Computed values

sub-surface interstitial H below Co(0001) in its ferromagnetic state, hydrogen overlayer of 14.7 atoms/nm² (7 per cell), most loosely bound atom at its most stable interstitial site 2.15–4.3 Å deep, others left adsorbed by rev-vdW-DF2 → height h of H above the top atoms of the bare surface -2.96 Å, shortest d(H–Co) 1.78 Å, distance between H and its nearest H neighbour in the adsorbed layer 4.24 Å, net Bader charge of H -0.24 e, slab magnetic moment change -2.4 μ_B
monolayer MoS₂ capped with amorphous HfO₂, S vacancy (charge -2; spin moment 2 μB; 1.5 Å into the monolayer MoS2 from the interface; nearest its centre are Mo at 2.3 Å, Mo at 2.4 Å and Mo at 2.5 Å) in a stack by PBEsol on HSE06+D3(BJ) geometries (remark: atoms' shifts narrowly missed their lab check; one small model of the interface) → change in initial-state Mo 3d binding energy caused by the defect at one atom 4.1 Å from its centre -0.59 eV, change in initial-state O 1s binding energy caused by the defect at one atom 4.3 Å from its centre -0.08 eV
Si(100)-(2×1), with one OH and one H on each dimer, and every OH on the same side of the row, those unreacted O-H bonds that were held in place (1 per cell) around the step O-H* + HfCl4 → O-HfCl3* + HCl, 1.2 nm² cell by finite-field PBEsol (remark: not checked against measurements; the product may have lower forms; each bond is taken as a local mode) → total IR int. of their str. modes (after step, out-of-plane E-field) 9 km/mol
the reaction Ru(C6H6)(chd)* → Ru(cyclo[CH2CHCHCHCHCH])(C6H6)* + H* on Al-terminated RuAl(100) precovered with 1.2 chd per nm², 1.61 nm² cell, chd: 1,3-cyclohexadiene by harmonic transition-state theory on RPBE//rev-vdW-DF2 (remark: may be too fast, as any rise to the separated fragments isn't counted; the reactant is unbound in this method, so this means little) → decadic logarithm of the forward rate coefficient in s⁻¹ at 200 °C -2.9, decadic logarithm of the forward rate coefficient in s⁻¹ at 300 °C -0.3, decadic logarithm of the forward rate coefficient in s⁻¹ at 400 °C 1.6